DFT results

compound  symmetry  case  functional  remark  result
Mg4La3  I4/mmm  -  DFT-PBEsol  -  DOS within ~0.2 eV of EF 0.997 states/eV per atom
YAl intermetallic  Pm-3m  (110) facet, 5.0 Å thick  DFT-HSE06  -  DOS within ~0.2 eV of EF 0.448 states/eV per atom
Pt2GeSn  Pmmn  -  optB88-vdW  -  DOS within ~0.2 eV of EF 0.421 states/eV per atom
lanthanum palladium gold germanide (LaPdAuGe2)  -  (100)-cut slab, ~9 Å thick, indexed on the ordered crystal's axes, outermost Au replaced by Cd  DFT-HSE06  doubtful  DOS within ~0.2 eV of EF 0.394 states/eV per atom
SrPtGa3 intermetallic  I4mm  (100) facet, 6.5 Å thick  DFT-r2SCAN  doubtful  DOS within ~0.2 eV of EF 0.409 states/eV per atom
YScPd intermetallic  P-62m  (10-10) facet, 18.3 Å thick  r2SCAN-L  -  DOS within ~0.2 eV of EF 1.246 states/eV per atom
barium indium oxide (Ba4InO)  I41/a  (001) facet, 13.5 Å thick  DFT-HSE06  -  DOS within ~0.2 eV of EF 0.872 states/eV per atom
yttrium copper telluride (Y5CuTe4)  I4/m  (110) facet, 20.1 Å thick  DFT-HSE06  doubtful: the average over energy may be far from the value at the Fermi level itself, and can even change the other way  DOS within ~0.2 eV of EF 0.296 states/eV per atom
V5Cu  Cmmm  (010) surface, 18.0 Å film  HISS  -  DOS within ~0.2 eV of EF 0.867 states/eV per atom
WCo2Ni intermetallic  I4/mmm  (100) facet, 9.0 Å thick  TM  -  DOS within ~0.2 eV of EF 1.382 states/eV per atom
HfIrCoAl intermetallic  F-43m  (110) facet, 4.3 Å thick  DFT-r2SCAN  -  DOS within ~0.2 eV of EF 0.487 states/eV per atom; spin polarisation in the vicinity of the Fermi level -35.10 %; highest spin magnetic moment among all atomic sites 1.120 Bohr magnetons
TaCoNi2 intermetallic  I-4m2  -  DFT-r2SCAN  -  DOS within ~0.2 eV of EF 0.819 states/eV per atom; mean Fermi velocity ⟨vF⟩ 2.493 10⁵ m/s